{"compound": "CaRu6P4", "space_group": "P-6m2", "method": "r²SCAN", "bulk modulus [GPa]": 236}
{"compound": "Hf10Ga6N", "space_group": "P-31m", "method": "r²SCAN", "absorption of a small sphere in water (400 to 700 nm) [μm²/μm³]": 15, "absorption of a small sphere in water (700 to 1350 nm) [μm²/μm³]": 5.9}
{"compound": "Na3MnPu2Te6", "space_group": "C2/m", "method": "r²SCAN+rVV10", "energy of formation [eV per atom]": -1.1}
{"compound": "SrAu2Al3", "space_group": "C2/m", "method": "r²SCAN", "energy of formation [eV per atom]": -0.6}
{"compound": "WPd2Au", "space_group": "R-3m", "method": "r²SCAN", "states at the Fermi level per eV per atom of its element (W 5d)": 1.46, "states at the Fermi level per eV per atom of its element (Pd 4d)": 0.76, "states at the Fermi level per eV per atom of its element (Au 5d)": 0.13}
{"compound": "Tl2MgCoF6", "space_group": "Fm-3m", "method": "r²SCAN+U", "field gradient Vzz (Tl) [×10²¹ V/m²]": 0.00, "field gradient Vzz (Mg) [×10²¹ V/m²]": -0.043, "field gradient's asymmetry (Mg)": 0.05, "quadrupole coupling size (Mg) [MHz]": 0.209, "highest NQR line (Mg) [MHz]": 0.063, "field gradient Vzz (Co) [×10²¹ V/m²]": 8.92}
{"compound": "Pd6Cu2Au", "space_group": "Fmmm", "method": "r²SCAN", "interband ε2 (0.5 eV)": 59, "interband ε2 (0.75 eV)": 50, "interband ε2 (1 eV)": 40, "interband ε2 (1.25 eV)": 31, "interband ε2 (1.5 eV)": 24, "interband ε2 (2 eV)": 17}
{"compound": "Cd3Zn3(BO3)4", "space_group": "R3", "method": "r²SCAN", "mean Bader basin volume (Cd) [Å³]": 15.5, "mean Bader basin volume (Zn) [Å³]": 10.4, "mean Bader basin volume (B) [Å³]": 1.6, "mean Bader basin volume (O) [Å³]": 14.0}